DFT results

When a (01-12)-oriented NaVSe2 surface (space group R-3m) (Se-terminated, with NaV beneath) is calculated with r²SCAN, the tensile surface stress averaged over directions is 0.8 N/m. When a (210)-oriented ErPtZn surface (space group Pnma) (Pt-terminated, with Er beneath) is calculated with r²SCAN, the tensile surface stress averaged over directions is 1.1 N/m. When a (111)-oriented BaIr2Si9 surface (space group C2/c) (BaSi-terminated, with 4 Si beneath) is calculated with r²SCAN, the tensile surface stress averaged over directions is 1.3 N/m. We ran r²SCAN on a (011)-oriented Sr2P2S6 surface (space group P21/c) (SrS-terminated, with 2 S beneath) and found that its tensile surface stress averaged over directions is 0.2 N/m.